DFT results

1. AuNa23O36Si12 (P1), (2-10) face: r2SCAN E_surf 0.46 J/m2
2. BeORu3 (P3m1), (0001) face: r2SCAN E_surf 1.56 J/m2
3. Al3HNa4O14Si3 (Cc), (111) face: r2SCAN (remark: may be polar) E_surf 1.25 J/m2
4. BGaO4Zn (Pnma), (110) face: r2SCAN E_surf 0.93 J/m2
5. Al3AsP2 (Cmc21), (100) surface: r2SCAN+rVV10 E_surf 1.00 J/m2
6. CdS (P63/mmc), (11-22) face: r2SCAN+rVV10 (remark: perhaps lowered by a distortion) E_surf 0.87 J/m2
7. Be2Y (P6/mmm), (11-22) face: r2SCAN (remark: perhaps lowered by a distortion) E_surf 1.28 J/m2
8. AlOs3Si2 (P-3m1), (11-20) face: r2SCAN E_surf 2.17 J/m2
9. Y2MgPo4 (Pnma), (100) surface: r2SCAN+rVV10 E_surf 0.48 J/m2
10. Se2Sn (P-1), (01-2) face: r2SCAN+rVV10 E_surf 0.23 J/m2
11. CoGeZr (Pnma), (112) face: r2SCAN E_surf 1.98 J/m2
12. Cr3Si-type AlMo3, (211) face: PBEsol E_surf 3.19 J/m2